We ran rVV10 on V substituting for Nb in ZrNbTe4 [P-3m1] (1 in 4) and found that its lattice constant a is 3.878 Å, its lattice constant c is 13.52 Å, its mean distance from the doped site to its 6 nearest neighbours is 2.808 Å and its change in volume per atom is -0.077 %.

We ran HISS on a (001) film of HfTi2VO8 (about 10 Å thick (on the ordered crystal's own axes), with S for the outermost O) and found that its computed band gap is 0.00 eV.

We ran DFT-PBEsol on La$_{2}$ZnIn(110) [P4/mmm] (film thickness 10.6 Å) (remark: doubtful: the cells may differ in a second way, such as a distortion that only some of them made, so their differences needn't come from the stated change) and found that its work function is 2.96 eV.

We ran HSEsol on HgSnS(010) [P2$_{1}$/m] (film thickness 9.9 Å) and found that its ionization potential is 4.29 eV.

We ran DFT (r2SCAN) on the point defect v$_{\mathrm{Sr}}^{0}$ (site 2 of 2) in Sr$_{3}$Al$_{2}$MoO$_{9}$ [P$\bar{3}$m1] (supercell of 45 atoms) and found that its net spin moment of the cell is 2 μB and its largest spin moment on one atom is 0.326 μB.

We ran optB88-vdW on the point defect v$_{\mathrm{Al}}^{0}$ (site 1 of 5) in Ag$_{5}$Al$_{7}$ [Pm] (Al-rich case, periodic cell with 24 atoms) (remark: doubtful: it includes the strain energy of another functional's geometry) and found that its formation energy is 0.35 eV.

When Sr$_{2}$ZnGeN(010) [P2$_{1}$/m] (film thickness 9.4 Å) is calculated with r²SCAN+D3(BJ)-ATM, the surface energy is 1.07 J/m2.

When BeP$_{2}$(001) [P4$_{1}$2$_{1}$2] (film thickness 12.7 Å) is calculated with MS2, the ionization potential is 5.64 eV.

We ran hybrid DFT (HSE06) on the point defect H$_{\mathrm{i}}^{0}$ in Fr$_{3}$Cu$_{3}$As$_{2}$ [R$\bar{3}$m] (supercell of 32 atoms) and found that its computed widest gap near the Fermi level is 1.052 eV and its computed gap between filled and empty levels is 0.000 eV.

When a neutral Hg-on-Cd antisite in CdHg4As2I4 [P21] (44-atom cell, from the pure elements) is calculated with DFT (r2SCAN), the formation energy is 1.08 eV.

When LaY5SbAs5 [P1] is calculated with DFT (r2SCAN), the mean distance from As to its 6 nearest neighbours is 2.962 Å.

We ran r²SCAN+D3(BJ)+SOC on a sheet of Ti2TeSe6 [C2/m] (1 layer) (remark: doubtful: it includes the strain energy of another functional's geometry) and found that its formation energy is -0.75 eV/atom.

When Pd$_{3}$Ni$_{5}$ [R$\bar{3}$m] is calculated with MACE-MPA-0 (machine-learned potential), the formation energy is 0.08 eV/atom.

We ran DFT (r2SCAN) on LaScSe$_{2}$(11$\bar{2}$0) [R$\bar{3}$m] (film thickness 11.9 Å) and found that its mean distance to the nearest neighbour is 2.757 Å, its distance between the film's outermost nuclei is 10.30 Å and its shortest distance between two atoms is 2.565 Å.

We ran DFT-PBEsol on the (100) surface of ZrAg2 [I4/mmm] (8.8 Å film) and found that its surface energy is 1.81 J/m2.

When the point defect v$_{\mathrm{Se}}^{0}$ (4-fold site) in CrRh$_{2}$Se$_{4}$ [P$\bar{1}$] (supercell of 28 atoms) is calculated with DFT (r2SCAN), the density of states within about 0.4 eV of the Fermi level is 0.377 states/eV per atom, the spin polarisation near the Fermi level is -6.26 %, the net spin moment of the cell is 0.459 μB and the largest spin moment on one atom is 3.453 μB.

When the point defect Mn$_{\mathrm{Cu}}$ in Ba$_{2}$ThCu$_{2}$S$_{5}$ [C2/m] (1/6 substitution) is calculated with r²SCAN+rVV10, the net spin moment of the cell is 4 μB and the largest spin moment on one atom is 3.939 μB.

We ran AM05 on Hf$_{9}$TiN$_{4}$ [P1] (dopants far apart) and found that its density of states within about 0.4 eV of the Fermi level is 0.600 states/eV per atom.

When H$_{2}$Cu$_{3}$O$_{2}$F$_{4}$ [P2$_{1}$/c] is calculated with BEEF-vdW (remark: not the ground state), the largest spin moment on one atom is 0.691 μB.

We ran AM05 on W$_{2}$Cr$_{2}$CN$_{3}$ [P$\bar{6}$m2] and found that its density of states within about 0.4 eV of the Fermi level is 0.573 states/eV per atom.

We ran SevenNet-0 (machine-learned potential) on GeHfO$_{3}$ [R3m] and found that its formation energy is -2.56 eV/atom.

We ran PET-OMat-S (machine-learned potential) on CoPtNi$_{2}$ [I4/mmm] and found that its volume is 12.1 Å³/atom.

We ran DFT-PBEsol on the point defect Co$_{\mathrm{Sn}}$ in alpha-SnS [Pnma] (1/16 substitution) (remark: doubtful: the moment doesn't fit the electron count, so bands are partly filled on this k-mesh) and found that its net spin moment of the cell is 2.873 μB and its largest spin moment on one atom is 2.005 μB.

When the point defect v$_{\mathrm{Au}}^{0}$ (next to 12 Au) in PtAu$_{7}$ [Fm$\bar{3}$m] (Pt-rich case, periodic cell with 32 atoms) is calculated with hybrid DFT (HSE06) (remark: doubtful: it includes the strain energy of another functional's geometry), the formation energy is 0.61 eV.